Simulation summary

Task: estimate the TM result for MoAg (Pmma) (lattice parameters set to MoPt values).
Answer: electronic density of states near the Fermi level (within about 0.2 eV) 0.711 states/eV per atom and average band velocity magnitude at EF 4.441 10⁵ m/s

Q: What does DFT-HSE06 give for K2TaBr6 (Fm-3m) (-1.2% uniaxial strain along [110]) (remark: doubtful: the cells may be in different spin or electronic states, so their differences needn't come from the stated change)?
A: The volume per atom is 33.1 A^3/atom.

Q: What does PBEsol+DMFT give for Cr4SbP7 (P1)?
A: The largest screened d-shell local moment in the paramagnetic phase is 0.249 μB, the max. d-shell μ_inst is 1.902 μB and the QP mass enhancement is 1.219.

Task: estimate the rigid-ion Morse (force field) result for Mg6SnO8 (Fm-3m) (-0.75% biaxial strain in the (001) plane).
Answer: volume per atom 10.5 A^3/atom